Simulation summary

| Crystal | Space group | System | Method | Remark | Result | expt. |
|---|---|---|---|---|---|---|
| Zr4CP4(100) | I4/mmm, #139 | 6.9 Å film | r2SCAN | - | work function Φ 4.08 eV | - |
| ordered NbAs0.5P0.5 | Imm2, #44 | Si at the As position (SiAs), 1 in 9 | PET-OMAD-S (machine-learned potential) | - | ΔE_sub 0.60 eV | - |
| PdNi | R-3m | - | LDA | - | unit-cell edge length a 2.630 angstrom; c 12.39 angstrom | - |
| SnGeSeTe | Pm, #6 | - | PBE | doubtful: the gap is so narrow that the bands may be inverted | directionally averaged hole effective mass (harmonic mean) 0.218 m_e | - |
| ThCoSi3 | I4mm | As substituting for Si (5-fold site), 1 in 15 | r²SCAN+SOC | doubtful: the average over energy may be far from the value at the Fermi level itself, and can even change the other way | electronic density of states near the Fermi level (within about 0.4 eV) 0.340 states/eV per atom | - |
| LiAgBi2I8 | C2/m, #12 | - | PET-MAD-S 1.6+D3(BJ) (machine-learned potential) | - | volume 37.3 Å^3/atom | - |
| NaSnS2 | R-3m | (11-20) surface, 7.7 Å film | PBE | - | calculated electronic band gap 1.18 eV | - |
| alpha-vanadium pentoxide(010) | Pmmn, #59 | 11.6 Å film | PBE | - | E_vac − E_VBM 6.61 eV | - |
| SnSi2C3 | P3m1, #156 | - | RPBE | - | calculated maximum gap around the Fermi energy 0.782 eV; calculated gap between the highest occupied and lowest unoccupied levels 0.782 eV | - |
| ordered Sn0.25Si0.25Ge0.5 | R3m, #160 | In at the Si position (InSi) (site 2 of 2), 1 in 8 | LDA | doubtful: it includes the strain energy of another functional's geometry | ΔE_sub 0.29 eV | - |
| ordered GeS0.2Te0.8 | Cm, #8 | - | PBEsol | doubtful | directionally averaged hole effective mass (harmonic mean) 0.070 m_e | - |
| B6P5As | Cm, #8 | neutral missing P atom (VP) (site 4 of 5), 36-atom cell, from the pure elements | WC | doubtful: it includes the strain energy of another functional's geometry | defect formation energy 5.93 eV | - |
| zinc-blende GaN | F-43m | (110) surface, 6.4 Å film | PBE0@PBE | - | E_vac − E_VBM 7.01 eV | GaN (P63mc): ionisation energy = 7.5 eV (p-type; sum of electron affinity and band gap) |
| YPt2Si2(100) | P4/nmm, #129 | 6.3 Å film | PBE | - | average nearest-neighbor distance ⟨dNN⟩ 2.549 angstrom; vertical distance between the film's topmost and bottommost nuclei 4.535 angstrom; minimum nearest-neighbour distance 2.394 angstrom | - |
| Co2Ni2Cu | - | thin (001)-oriented layer, about 12 Å thick (on the ordered crystal's own axes), with Ru for the outermost Co | PBE | - | magnetic moment 0.55 μB/atom | - |
| CuPt-type In0.5Ga0.5As | - | neutral missing In atom (VIn), 28-atom cell, from the pure elements | PET-OMat-S (machine-learned potential) | - | defect formation energy 2.73 eV | - |
| defect chalcopyrite CdAl2Se4 | I-4 | neutral Cd interstitial, 35-atom cell, from the pure elements | r2SCAN | - | defect formation energy 3.37 eV | - |
| Mo2WS5Se | P3m1, #156 | - | PBE+D3(BJ) | - | unit-cell edge length a 3.173 angstrom; c 18.18 angstrom | - |
| SnGe3Si2N8 | Pm | neutral N vacancy (site 1 of 8), 28-atom cell, from the pure elements | PBEsol | - | defect formation energy 3.99 eV | - |
| ZrN | P63/mmc | (10-10) surface, 11.0 Å film | WC | doubtful: it includes the strain energy of another functional's geometry | surface energy σ 2.39 J/m2 | - |
| alpha-Rh2As | - | Sb at the As position (SbAs), 25% Sb | r2SCAN | - | electronic density of states near the Fermi level (within about 0.4 eV) 0.390 states/eV per atom | - |
| Bi2Sb4Te9 | - | sheet | PBE | - | conduction band minimum below the vacuum level 4.41 eV | - |
| Al2Se3 (aluminum selenide) | Cc, #9 | - | PBE0@PBE | - | calculated electronic band gap 3.59 eV | band gap = 3.1 eV (α, monoclinic) |
| ordered Mg0.75Cd0.25O | P-43m, #215 | - | PBEsol | - | directionally averaged hole effective mass (harmonic mean) 1.484 m_e; VRH shear modulus G 36.81 GPa; Hill Young's modulus EH 99.86 GPa; maximum phonon frequency at Γ (simulation cell) 519.7 cm⁻¹; enthalpy of mixing ΔH_mix from the F-43m end members CdO and MgO -0.623 meV atom⁻¹; isotropic Poisson ratio (VRH) 0.356 | - |